DFT results

| formula | symmetry | lab value | functional | magnetic moment per atom [μ_B/atom] |
|---|---|---|---|---|
| intermetallic EuCdPb | P6_3mc, No. 186 | - | DFT (r2SCAN) | 2.3 |
| intermetallic MnCoSn | Pmmn, No. 59 | MnCoSn (Ni2In type, P63/mmc): saturation moment per atom 0.7 μB | DFT (r2SCAN) | 0.0 |
| lithium chromium chloride (LiCrCl4) | Imma, No. 74 | - | r2SCAN+U | 0.0 |
| lanthanum yttrium tin oxide (La2Y2Sn2O) | I4/mmm, No. 139 | - | DFT (r2SCAN) | 0.2 |